{"compound": "cubic ruthenium oxide (RuO2)", "space_group": "Pa-3", "method": "optB86b-vdW+U", "D(E) averaged from about 0.4 eV below to about 0.4 eV above EF [states/eV per atom]": 0.536}
{"compound": "MnWO4", "space_group": "P2/c", "system": "neutral O vacancy (next to 1 Mn and 2 W), 24-atom cell, from the pure elements", "method": "PBEsol", "ΔEf [eV]": 5.17}
{"compound": "Ir3RhSn2", "space_group": "Pmn21", "method": "vdW-DF3-opt2", "remark": "doubtful: it includes the strain energy of another functional's geometry", "formation energy per atom [eV per atom]": -0.05}
{"compound": "cubic Ba2TiTaO6", "space_group": "Fm-3m", "system": "neutral missing Ba atom, 40-atom supercell, elemental reference states", "method": "r2SCAN+SOC", "ΔEf [eV]": 3.49}